DFT results

When Fe on C's site in 4H-SiC in P63mc (4H polytype, quasi-cubic (k) C site, neutral, Fe relaxed off the site, like an interstitial beside a vacancy) is calculated with HSE06 (remark: from a small supercell, whose images affect the defect strongly), the distance r(Fe–Si) to the 4th nearest Si (counting atoms neighbouring Fe or its site before relaxation) is 2.72 Å and the longitudinal spring constant between iron and its 4th nearest silicon atom among the neighbors of its relaxed and initial positions is -3.1 eV/Å².